| formula | case | functional | remark | relaxation energy (charge -4, from the geometry of charge -5) [eV] | Huang Rhys factor (charge -4, from the geometry of charge -5) | effective phonon energy (charge -4, along the -4/-5 configuration coordinate) [meV] | relaxation energy (charge -5, from the geometry of charge -4) [eV] | Huang Rhys factor (charge -5, from the geometry of charge -4) | effective phonon energy (charge -5, along the -4/-5 configuration coordinate) [meV] |
|---|---|---|---|---|---|---|---|---|---|
| monoclinic hafnium oxide | Ir_Hf, net spin 1 μB at charge -4 and 0 μB at charge -5, in a metastable form at charge -4 | HISS | it has rearranged away from the named sites; one charge is never the lowest (negative U); an unsure charge correction; such values missed their lab check | 1.17 | 38 | 25 | 1.13 | 38 | 25 |